DFT results

1. orthorhombic Nb$_2$BaF$_{11}$ in Ibam, No. 72: DFT (r2SCAN) formation enthalpy -3.52 eV per atom
2. rhombohedral InAgPdBa in R3m, No. 160: DFT (r2SCAN) 5s-projected electron count per In site in the occupied bands 1.4, barycentre of the filled part of the In 5s band referenced to the Fermi energy -5.83 eV, 5p-projected electron count per In site in the occupied bands 2.6, barycentre of the filled part of the In 5p band referenced to the Fermi energy -2.28 eV
3. cubic InNi$_4$Se$_8$ in F$\bar{4}$3m, No. 216: DFT (r2SCAN) 3d-projected electron count per Ni site in the occupied bands 8.6, barycentre of the filled part of the Ni 3d band referenced to the Fermi energy -2.79 eV, 5s-projected electron count per In site in the occupied bands 1.0, barycentre of the filled part of the In 5s band referenced to the Fermi energy -7.01 eV, 5p-projected electron count per In site in the occupied bands 1.6, 4p-projected electron count per Se site in the occupied bands 4.5
4. hexagonal AuDyGe in P6$_3$mc, No. 186: DFT (r2SCAN) elastic tensor component C$_{11}$ 189 GPa, elastic tensor component C$_{12}$ 98.5 GPa, elastic tensor component C$_{13}$ 66.7 GPa, elastic tensor component C$_{33}$ 127 GPa, elastic tensor component C$_{44}$ 61.4 GPa
5. tetragonal PtPdIrRu in P4mm, No. 99: DFT (r2SCAN) reflectivity at 450 nm 73 %, reflectivity at 550 nm 77 %, reflectivity at 633 nm 81 %, reflectivity at 650 nm 81 %
6. L12 PtPd$_3$: DFT (r2SCAN) site-projected magnetic moment of Pd 0.38 Bohr magnetons, site-projected magnetic moment of Pt 0.42 Bohr magnetons
7. hexagonal Ba$_7$Br$_2$Cl$_{12}$ in P$\bar{6}$, No. 174: r²SCAN+rVV10 Pugh ratio (K/G) 2.68, compressional wave velocity 3.60 km/s, transverse speed of sound 1.79 km/s, average sound velocity 2.01 km/s, Debye temperature 193 K, theoretical minimum κ$_L$ 0.41 W m⁻¹ K⁻¹
8. VCoIr2 in P4/mmm: DFT (r2SCAN) shortest Co–Ir bond length 2.62 angstrom, shortest V–Ir bond length 2.62 angstrom
9. τ-ZrH$_2$P$_2$O$_8$: DFT (r2SCAN) calculated density 2.71 g/cm^3 [experiment: ZrH2P2O8 (γ): density = 2.79 g/cm³]
10. Ag4SnTe5 in I4/m: r²SCAN+rVV10 electric field gradient V$_{zz}$ at Ag 0.71 ×10²¹ V/m², η of the EFG at Ag 0.70, electric field gradient V$_{zz}$ at Sn 3.67 ×10²¹ V/m², η of the EFG at Sn 0.00
11. monoclinic ZrCe$_2$Na$_3$Se$_6$ in C2/m, No. 12: r²SCAN+rVV10 shortest Zr–Se bond length 2.74 angstrom, shortest Na–Se bond length 2.93 angstrom, shortest Ce–Se bond length 2.94 angstrom
12. tetragonal SnAl$_2$Pd$_7$ in I4/mmm, No. 139, 119Sn nuclear gamma resonance (NGR) spectrum: DFT (r2SCAN) Sn Mössbauer isomer shift with respect to CaSnO$_3$ or SnO$_2$ 1.60 mm/s, QS(Sn) 0.22 mm/s, electric field gradient V$_{zz}$ at Sn -2.60 ×10²¹ V/m², η of the EFG at Sn 0.00